{"formula": "La2CoGe3", "sg": "P6/mmm", "xc": "r²SCAN", "magnitude of e²qQ/h at the Ge site [MHz]": 43.2, "frequency of the uppermost Ge NQR line [MHz]": 7.18}
{"formula": "ScCoGa", "sg": "C2/m", "xc": "r²SCAN", "magnitude of e²qQ/h at the Co site [MHz]": 51.1, "frequency of the uppermost Co NQR line [MHz]": 10.5, "principal EFG component V_zz at the Ga site [×10²¹ V/m²]": 5.12, "gallium electric field gradient (EFG) asymmetry parameter": 0.68, "magnitude of e²qQ/h at the Ga site [MHz]": 21.2, "frequency of the uppermost Ga NQR line [MHz]": 11.4}